Computed values

| Crystal | Space group | System | Functional | Remark | ¹⁷⁷Hf isotropic hyperfine parameter a_iso [MHz] | b(¹⁷⁷Hf) in A∥ = a + 2b [MHz] |
|---|---|---|---|---|---|---|
| baddeleyite-type hafnia | - | oxygen divacancy (V_O–V_O), charge -3, spin 1/2, on the O site with 4 Hf at a mean 2.20 Å and the O site with 4 Hf at a mean 2.20 Å, about Ci symmetry, nucleus: Hf with 6 O at 2.07 to 2.28 Å, with the most spin, mean of 2 alike | DD-PBE0 on HSE06 geometries | hardly checked against measurements for such a metal; the orbital term is left out, and may be large; the isotropic part lacks core polarization | -11.2 | -3.65 |
| HfZrO4 | Pc | interstitial O, polar orthorhombic phase, Hf and Zr in alternate (001) planes, charge -1, spin 1/2, about C1 symmetry, nucleus: Hf with 8 O at 2.05 to 2.33 Å, 4.32 Å from the atom with the most spin | DD-PBE0 on HSE06 geometries | this charge is never the stable one; the isotropic part lacks core polarization | 9.04 | 3.88 |